Calculated properties

r2SCAN+rVV10 gives orthorhombic PdHf₂O₆ (space group Pca2₁, no. 29) a calculated band gap of 0.64 eV.
r2SCAN+rVV10 gives monoclinic RuSi₂O₇ (space group P2₁/m, no. 11) a density of 3.34 g/cm³, an energy above competing phases of 223 meV/atom, a cohesive energy of 5.62 eV/atom and a states at Fermi level of 0.21 per eV per atom.
BEEF-vdW gives orthorhombic MnPtO₄ (space group Fdd2, no. 43) a largest atomic moment of 2.39 μB, a magnetisation of 0.00 T and a lead of parallel spins over the best other order of -15 meV per magnetic atom.
r2SCAN+rVV10 predicts that hexagonal Ga₂TaSe₅ (space group P6₃/mmc, no. 194) has a density of 6.68 g/cm³, an energy above competing phases of 137 meV/atom, a cohesive energy of 4.14 eV/atom and a states at Fermi level of 0.28 per eV per atom.
r2SCAN meta-GGA gives monoclinic Sr₃YFeN₄ (space group P2₁/m, no. 11) a volume of 18.1 Å³ per atom.
r2SCAN meta-GGA predicts that SrLaCrRuO6 (space group P2/c) has an energy of formation of -2.60 eV per atom.
r2SCAN+rVV10 gives orthorhombic Mg₃SnP₂Se₂ (space group Pmmm, no. 47) a calculated band gap of 1.26 eV.
r2SCAN meta-GGA predicts that Ni8Pt (space group P-3m1) has a volume of 11.3 Å³ per atom.
r2SCAN meta-GGA gives La4Nb6O19 (space group I23) a volume of 13.1 Å³ per atom.
derived from the RPA on the volume (on r2SCAN's orbitals) gives rhombohedral Ta₃Nb₂Ir₁₅ (space group R3̄m, no. 166) a density by the RPA of 20.27 g/cm³.
r2SCAN meta-GGA predicts that tetragonal Co₃Pd₄Be₅ (space group P4/mmm, no. 123) has a volume of 10.8 Å³ per atom.
r2SCAN meta-GGA predicts that tetragonal CrAl₂ (space group I4/mmm, no. 139) has a net moment of 0.00 μB per atom.
r2SCAN+rVV10 gives cubic KCrSe₂ (space group Fd3̄m, no. 227) a shear modulus of 36 GPa and a Young's modulus of 88 GPa.
r2SCAN meta-GGA predicts that CuAu2O4 (space group Cmmm) has an energy of formation of -0.27 eV per atom.
HSE06 with spin-orbit coupling predicts that rhombohedral Ra₅Pb₂Te₄ (space group R3̄m, no. 166) has a calculated band gap of 0.26 eV.
r2SCAN+U gives rhombohedral Mg₅Mn₃O₈ (space group R3̄m, no. 166) an energy of formation of -2.63 eV per atom.
r2SCAN meta-GGA predicts that monoclinic Sr₃Cu₂O₄ (space group C2/m, no. 12) has a density of 5.37 g/cm³, an energy above competing phases of 155 meV/atom, a cohesive energy of 4.78 eV/atom and a states at Fermi level of 0.02 per eV per atom.
r2SCAN meta-GGA gives the (110) surface plane of cubic Fe₁₁Co₂Pt₃ (space group Pm3̄m, no. 221) a surface energy of 2.23 J/m².
r2SCAN meta-GGA gives hexagonal RbKBa₅MgFe₄W₂O₁₉ (space group P6₃mc, no. 186) an energy of formation of -2.49 eV per atom.
r2SCAN+rVV10 predicts that hexagonal TiVTe₂ (space group P6₃/mmc, no. 194) has a largest atomic moment of 2.49 μB, a magnetisation of 0.00 T, a size of the spin polarisation at Fermi level of 0.00 % and a lead of parallel spins over the best other order of -93 meV per magnetic atom.
r2SCAN+rVV10 gives triclinic KGa₂Te₆Cl₉ (space group P1, no. 1) a density of 3.51 g/cm³, an energy above competing phases of 51 meV/atom and a cohesive energy of 2.86 eV/atom.
r2SCAN meta-GGA gives monoclinic ScGa₃O₃ (space group C2/m, no. 12) a density of 5.04 g/cm³, an energy above competing phases of 57 meV/atom, a cohesive energy of 5.09 eV/atom and a states at Fermi level of 0.05 per eV per atom.
r2SCAN+rVV10 gives trigonal ScGaTe₂Se (space group P3̄m1, no. 164) an energy of formation of -1.03 eV per atom.
r2SCAN meta-GGA gives tP4-B₂CO a volume of 6.4 Å³ per atom.
linear response in r2SCAN gives Hf3TiC4 (space group Pm-3m) an electron-phonon coupling λ in r2SCAN of 0.22.
r2SCAN meta-GGA gives rhombohedral CoAl₃O₆ (space group R32, no. 155) a density of 4.60 g/cm³, an energy above competing phases of 24 meV/atom and a cohesive energy of 6.04 eV/atom.
r2SCAN meta-GGA predicts that tetragonal FeCoGe₄ (space group P4/nbm, no. 125) has a largest atomic moment of 2.35 μB, a magnetisation of 0.00 T, a size of the spin polarisation at Fermi level of 0.00 % and a lead of parallel spins over the best other order of -97 meV per magnetic atom.
r2SCAN+rVV10 predicts that monoclinic Ho₂CrO₂S₄ (space group P2₁/m, no. 11) has a volume of 17.9 Å³ per atom.
r2SCAN meta-GGA gives monoclinic Ag₂AlBO₄ (space group Pc, no. 7) a volume of 10.9 Å³ per atom.
HSE06 hybrid DFT gives tetragonal Cr₂SiO₆ (space group P4₂/mnm, no. 136) a calculated least direct gap of 1.28 eV, a density of 4.82 g/cm³ and an energy above competing phases of 137 meV/atom.
r2SCAN+rVV10 predicts that orthorhombic Cr₄Sb₂P₃ (space group Pmn2₁, no. 31) has an energy of formation of -0.34 eV per atom.
G₀W₀@HSE06 gives monoclinic Cu₂ZnMnIn₂O₆ (space group Pm, no. 6) a least direct gap within one spin by G0W0 from HSE06 of 1.93 eV, a splitting of the conduction edge between the spins by G0W0 from HSE06 of 0.00 eV, a band gap by G0W0 from HSE06 of 1.77 eV and a splitting of the valence edge between the spins by G0W0 from HSE06 of 0.00 eV.